| crystal | case | theory | remark | change in E_ads with respect to the pristine surface (positive = less strongly bound) [eV] |
|---|---|---|---|---|
| OH adsorbed on Ir(211) precovered with 1.6 acac per nm² | 1.82 nm² cell, acac: acetylacetonate | optB88-vdW//rev-vdW-DF2 | the same calculation in rev-vdW-DF2 missed its lab check on clean surfaces; the layer has a lower arrangement that the search missed; the search may have missed a lower arrangement of the layer; the clean surface's cell may differ in width | 0.08 |
| atomic B adsorbed on Mo(110) precovered with 24.0 B per nm² | 1.75 nm² cell | r²SCAN+rVV10//rev-vdW-DF2 | the same calculation in rev-vdW-DF2 missed its lab check on clean surfaces; the search may have missed a lower arrangement of the layer; the clean surface's cell may differ in width | -1.09 |
| RuCl2(CO)3 adsorbed on Ru(0001) precovered with 13.2 Al per nm² | 1.59 nm² cell | rev-vdW-DF2 | this method missed its lab check on clean surfaces; an adsorbed state may be short-lived; it may split as it lands; the search may have missed a lower arrangement of the layer; the clean surface's cell may differ in width | 1.06 |